According to HSE06 on r2SCAN+rVV10 geometries, ZrO$_2$ + 6.25 at.% Ge (cation basis), orthorhombic Pbca, antipolar (clamped to the polar phase's (001) plane at +3% biaxial strain, in its own lowest orientation, one quasi-random Zr30Ge2O64 cell) (remark: not checked against measurements) has an energy relative to the monoclinic film of 159.4 meV per formula unit. According to r2SCAN+rVV10, Hf$_{0.5}$Zr$_{0.5}$O$_2$ + 6.25 at.% Ge (cation basis), orthorhombic Pbca, antipolar (clamped to the polar phase's (001) plane at +3% biaxial strain, in its own lowest orientation, one quasi-random Hf15Zr15Ge2O64 cell) (remark: not checked against measurements) has an energy relative to the monoclinic film of 120.4 meV per formula unit. At the GGA-PBEsol level, gallium-doped tetragonal Hf$_{0.5}$Zr$_{0.5}$O$_2$ (space group P42/nmc) with Ga on 6.25% of its cation sites and compensating vacancies on 1.56% of its O sites (clamped to the polar phase's (111) plane at -2% biaxial strain, in its own lowest orientation, one quasi-random Hf15Zr15Ga2O63 cell) (remark: the same calculation in r2SCAN+rVV10 missed its lab check; the monoclinic phase is strongly distorted; the tetragonal cell is distorted, and is tetragonal only on average) shows an energy relative to the monoclinic film of -15.5 meV per formula unit. According to r2SCAN+rVV10, antipolar orthorhombic (Pbca) Hf0.5Zr0.5O2 with Al on 6.25% of the cation sites and compensating vacancies on 1.56% of the O sites (clamped to the polar phase's (111) plane at +3% biaxial strain, in its own lowest orientation, one quasi-random Hf15Zr15Al2O63 cell) (remark: not checked against measurements) has an energy relative to the monoclinic film of 38.7 meV per formula unit.